Calculated properties

Q: What does B3LYP-D4/C-PCM give for Ti-O bond breaking by H3PO4(aq) in TiO2 modeled as a Ti(OH)3-OTi(OH)3 cluster (with 3 extra explicit water molecules and 1 M etchant, route where the new group first attaches to the metal) (remark: this method missed its lab check; rough, as its top isn't a saddle; B3LYP-D4 and ωB97M-V disagree, so the saddle may be misplaced; the metal has fewer neighbors than in many solids, so may react far more easily than its film; the metal may hold too few waters; ωB97M-V's barriers on metals are below measured ones; forms with a further bridge, which can be much lower, were left out)?
A: The Gibbs energy rise at 25 °C (between the two points that set ωB97M-V's barrier) is 16.8 kJ/mol.

Task: estimate the r2SCAN result for an In atom (bonded to 6 O; 3.70 Å from the defect) at an O vacancy holding one H (charge -1; as H on metal; the missing O was bonded to 3 Ga; nearest metals Ga at 1.6 Å, In at 1.8 Å, Ga at 2.1 Å, Ga at 3.1 Å and Ga at 3.4 Å) in amorphous In-Ga oxide (In:Ga = 1:5) (remark: such values missed their lab check, which had only other elements; a learned potential made the glass; metals trap two of the electrons, and in HSE06 such forms are almost never as stable as charge +1; the sign means little, as η is near 1).
Answer: quadrupole coupling C_Q of ¹¹⁵In 221 MHz and field-gradient asymmetry η 0.93

Task: estimate the PBEsol ΔSCF on r2SCAN+rVV10 geometries result for a surface Co atom (bonded to 9 Co, and to 2 C and Co of the adsorbate; 0.3 Å above the adsorbate-free surface's top heavy atom) beside reacted CoCp2 (split into C10H8Co (on Co) and 2 × H (on Co)) on Co(0001) (clean surface) (areal coverage of 1.19 per square nanometer) (remark: its lab check passed, but had no case like this; its calibration, in a metal, may not carry over; other products may be lower; about the mean of a spin-split line).
Answer: core-level Co 2p3/2 binding energy (from the Fermi level, calibrated to one measured line) 778.11 eV

Q: What does optB88-vdW on rev-vdW-DF2 geometries give for an ordered monolayer of the sulfonic acid C12H26O3S (R-SO3H → RSO3* + H*, R = dodecyl, H* on a surface anion) on bare monoclinic WO3(001) (3.69 molecules per nm², 2 per cell) (remark: this kind of calculation missed its lab check; such changes were mostly too negative; protons moved, so the layer isn't quite the equation's product)?
A: The change in work function on coating (the step in the vacuum level, with no band bending) is -0.71 eV.

Task: estimate the r2SCAN+rVV10 result for the reaction H* + H* → H2(g) (recombinative desorption) at facing atoms of two dimer rows (Si-H and Ge-H) on otherwise clean Si(001)-(2×1) surface (lateral cell area of 2.36 nm²) (remark: not checked against measurements; a bare dimer is flat rather than buckled in some state; a state with two lone dangling bonds may have a lower, spin-polarized form; its electronic state is in doubt).
Answer: reaction energy (to the adsorbed products, before desorption) 1.84 eV

Q: What does HSE06-D3//r2SCAN+rVV10 give for C2F6 on hydroxylated α-Al2O3(0001) with 15.3 bridging OH per nm² (undissociated, 0.73 molecules/nm²) (remark: not checked against measurements)?
A: The adsorption energy (negative if bound) is -0.23 eV.

Task: estimate the RPBE//r2SCAN+rVV10 result for the reaction MoO2(acac)2 → MoO(acac)2* + O* (MoO2(acac)2 = bis(acetylacetonato)dioxomolybdenum) on bare Mo(110) slab (slab cell with a surface area of 1.54 nm²) (remark: r2SCAN+rVV10 missed its lab check on barriers; a higher saddle may lie on the way; a lower path may exist; an unconfirmed saddle; other bonds change too).
Answer: transition-state energy (relative to the separated reactants) -2.29 eV and largest barrier from a minimum on the path itself 0.01 eV

Q: What does r2SCAN+rVV10 give for a single Cu adatom on the Cu_0.75Ir_0.25 surface alloy on Cu(100) (alloyed in the top layer only) (remark: not checked against measurements; the adatom is partly embedded, or the surface buckles under it; probably depends on the cell's size; the added element's arrangement is assumed)?
A: The barrier for exchange with a surface atom is 0.781 eV.

Q: What does PBEsol give for H migration by the interstitial mechanism in zinc-blende GaSb (F-43m) (path: the lowest for long-range travel, charge +1) (remark: a rival form or path lies close; not checked against measurements)?
A: The migration volume (positive if pressure raises the barrier) is -6.3 Å³, the slope of the migration barrier with tensile biaxial strain in the (001) plane (minimum over orientations) is -4 meV/%, the slope of the migration barrier with tensile biaxial strain in the (001) plane (maximum over orientations) is 32 meV/%, the slope of the migration barrier with tensile strain under uniaxial stress along [110] (minimum over orientations) is -8 meV/% and the slope of the migration barrier with tensile strain under uniaxial stress along [110] (maximum over orientations) is 15 meV/%.

Task: estimate the transition-state theory on rev-vdW-DF2//r2SCAN+rVV10 result for the reaction HfCp(NMe2)3 → Hf(C5H5)(NMe2)2* + NMe2* (HfCp(NMe2)3 = (cyclopentadienyl)tris(dimethylamido)hafnium) at a full inhibitor layer of bis(dimethylamino)dimethylsilane (bound by SiMe2(NMe2)2 → SiC6H17N2* + ½ H2; 1.9 per nm²) on bare Ru(0001) (1.57 nm² cell, gas at 10 Pa) (remark: not checked against measurements; an unconfirmed saddle; the inhibitors move aside, over an unknown barrier; with estimated vibrations).
Answer: log10 of the rate constant of the reaction from the adsorbed state in s⁻¹ (250 °C) -18.7

Q: What does transition-state theory on optB88-vdW//r2SCAN+rVV10 give for H2 adsorbed on a full inhibitor layer of butanoic acid (bound by nPrCOOH + NH2* → C4H7O2* + NH3; 4.3 per nm²) on a-Si3N4 surface bearing 4.3 NH2 groups and 4.3 NH groups per nm² (slab cell with a surface area of 1.16 nm²) (remark: r2SCAN+rVV10 missed its lab check on layers' densities and losses; one patch of a glass that a learned potential made; the slab has a lower form)?
A: The Arrhenius activation energy of molecular desorption (250 °C) is 0.03 eV, the log10 of the rate constant of molecular desorption in s⁻¹ (150 °C) is 12.4, the log10 of the rate constant of molecular desorption in s⁻¹ (250 °C) is 12.4, the log10 of the rate constant of molecular desorption in s⁻¹ (350 °C) is 12.5 and the log10 of the rate constant of molecular desorption in s⁻¹ (450 °C) is 12.5.

Q: What does transition-state theory on rev-vdW-DF2//r2SCAN+rVV10 give for the reaction O-[C5H13O2Si]* + Hf(OtBu)4 → O-Hf(OtBu)3* + [C5H13O2Si]OtBu* (Hf(OtBu)4 = tetrakis(tert-butoxo)hafnium) at a full inhibitor layer of trimethoxy(propyl)silane (bound by Si(nPr)(OMe)3 + H* → SiC5H13O2* + CH4O; 2.5 per nm²) on amorphous HfO2 with 6.7 OH per nm² (1.19 nm² cell, gas at 10 Pa) (remark: not checked against measurements; a higher saddle may lie on the way; an unconfirmed saddle; crowded by its periodic images; one patch of a glass that a learned potential made; other bonds change too; the product can fall back, so it assumes a further step that takes 1 s; with estimated vibrations)?
A: The log10 of the net rate per site in s⁻¹, ignoring competing reactions (150 °C) is -41.8, the log10 of the net rate per site in s⁻¹, ignoring competing reactions (250 °C) is -37.9 and the log10 of the net rate per site in s⁻¹, ignoring competing reactions (350 °C) is -35.2.

Q: What does r2SCAN give for an O atom (bonded to 3 Ga; 3.04 Å from the defect) at an O vacancy holding two H (charge +2; as one H on metal and a hydroxyl; the missing O was bonded to 3 Ga; nearest metals Ga at 1.8 Å, Ga at 1.8 Å, Ga at 2.6 Å, Ga at 3.1 Å and Ga at 3.5 Å) in amorphous Ga2O3 (remark: such values missed their lab check; a learned potential made the glass)?
A: The quadrupole coupling C_Q of ¹⁷O is 6.17 MHz and the field-gradient asymmetry η is 0.55.

Q: What does r2SCAN+rVV10 give for one Ru atom on free-standing monolayer 1H-WSe2 with one W vacancy (remark: not checked against measurements; the saddle is unconfirmed; a trap on the path costs more to leave; from below, a trap on the path costs more to leave; leaving the opening costs more)?
A: The barrier to pass through the sheet from where it lands (from above) is 0.37 eV and the barrier to pass through the sheet from where it lands (from below) is 0.37 eV.

Q: What does PBEsol (partly with r2SCAN force constants) + T-matrix and Boltzmann transport give for a N_O center in indium gallium zinc oxide (R3m) (ordered structure, O site coordinated by 3 Ga and 1 Zn, neutral charge state, 1 unpaired electron, defect concentration 1×10²⁰ cm⁻³, directionally averaged) (remark: the same calculation in r2SCAN missed its lab check; leaves out scattering by the defect's spin or reorientation; the real, disordered material conducts heat much less well)?
A: The lattice thermal conductivity at 300 K (with only the defect's mass change) is 23.2 W/(m K) and the lattice thermal conductivity at 300 K (with only the defect's force-constant change) is 22.4 W/(m K).

Q: What does rev-vdW-DF2 give for an antiparallel bilayer of HfS2 sliding from AbC AcB to AbC BaC stacking (at +4% biaxial strain, sites lettered from the bottom, anions in capitals) (remark: not checked against measurements; sensitive to the choice of valence shells)?
A: The interlayer binding energy is 16.37 meV/Å², the sliding barrier is 12.93 meV per unit cell, the sliding barrier per area is 1.055 meV/Å² and the peak interlayer shear stress is 245 MPa.

Q: What does ωB97M-V//r2SCAN+rVV10 give for the reaction O-H* + Ru(EtCp)2 → O-Ru(EtCp)* + EtCpH (Ru(EtCp)2 = bis(ethylcyclopentadienyl)ruthenium) at a full inhibitor layer of methanesulfonic acid (bound by MeSO3H + OH* → CH3SO3* + H2O; 3.4 per nm²) on amorphous SiO2 with 4.1 OH per 100 Å² of surface (slab cell with a surface area of 1.45 nm²) (remark: not checked against measurements; a spectator ligand has slipped on or left its metal; one patch of a glass that a learned potential made; the slab has a lower form)?
A: The transition-state energy (relative to the separated reactants) is 3.30 eV, the activation barrier (from the adsorbed state) is 4.17 eV and the reaction energy (from the separated reactants to the adsorbed products) is 3.14 eV.

Q: What does LDA on r2SCAN+rVV10 geometries give for the Ru/o-Hf0.5Zr0.5O2/Ru stack in short circuit ((111)-oriented Pca2_1 film, (0001)-oriented metal) (6 cation planes thick, ordered alloy, hcp Ru strained to fit the film, abrupt single-domain model, polarization counted from cubic fluorite, with 1/4 O removed for each outermost cation at its top interface) (remark: not checked against measurements; such voltages were far off in lab checks, mostly with the wrong sign)?
A: The built-in voltage (top electron barrier minus bottom, at zero displacement field) is -0.13 V.

Q: What does RPBE give for carbon (Fd-3m) (under uniaxial tension along [100], all other stress components relaxed)?
A: The true tensile stress (at 15% tensile strain) is 126.5 GPa, the true tensile stress (at 17.5% tensile strain) is 141.7 GPa, the true tensile stress (at 20% tensile strain) is 154.7 GPa, the true tensile stress (at 22.5% tensile strain) is 165.9 GPa, the true tensile stress (at 25% tensile strain) is 175.4 GPa and the true tensile stress (at 27.5% tensile strain) is 183.1 GPa.

Task: estimate the ωB97M-V/SMD//B3LYP-D4 with no outer waters result for the aqueous equilibrium [Pt(H2O)4]²⁺ + C3H2O4²⁻ ⇌ [Pt(C3H2O4)(H2O)2] + 2 H2O (ligand, in any protonation state: malonate) (remark: this method missed its lab check; the method's mean absolute error on like measurements is 8.1 log units; a structure keeps a stray imaginary mode).
Answer: log10 of the binding constant at 25 °C 25.9 and standard Gibbs energy of reaction at 25 °C -147.8 kJ/mol

Q: What does HSE06 on r2SCAN geometries give for an O atom (bonded to 2 In and 1 Ga; 2.98 Å from the defect) at an O vacancy holding one H (charge -1; as H on metal; the missing O was bonded to 3 In; nearest metals In at 2.1 Å, In at 2.1 Å, In at 3.1 Å, In at 3.6 Å and Ga at 3.7 Å) in a-InGaZnO (In:Ga:Zn = 10:1:1) (remark: such values missed their lab check; a learned potential made the glass; it may ionize in a larger cell; metals trap two of the electrons, and in HSE06 such forms are almost never as stable as charge +1; includes a lasting rearrangement of the glass)?
A: The quadrupole coupling C_Q of ¹⁷O is 4.89 MHz.

Task: estimate the HSE06 on r2SCAN geometries result for Si (Fd-3m) with B on 3.12% of the Si sites (1.5×10²¹ cm⁻³) (periodic array of neutral dopants, at the undoped r2SCAN lattice, no spin-orbit coupling) (remark: not checked against measurements).
Answer: number of free holes per dopant 1 and calculated band gap of the undoped host 1.142 eV

Task: estimate the HISS result for a Si dangling bond (backed by three Si, a centre of the Pb family) near the interface of SiO2 on (110)-oriented Si (0.9 Å into the Si from interface 1, total charge 0, reaction: Si• + NH3 → Si-NH2 + H) (remark: one path at one site in one model; the released atom ends up bonded, not free; an end point may not be fully relaxed; more than one step, with one saddle converged; the path dips below its start; not checked against measurements).
Answer: forward barrier 0.96 eV

Q: What does B3LYP-D4/C-PCM with no outer waters give for [Ge(C2O4)(OH)3(H2O)]⁻(aq) (distorted octahedral, singlet, ligand bound by 2 carboxyl O; ligand, in any protonation state: oxalate)?
A: The bond length from Ge to the ligand's carboxyl O is 1.963 Å, the bond length from Ge to hydroxide is 1.825 Å and the bond length from Ge to water is 2.307 Å.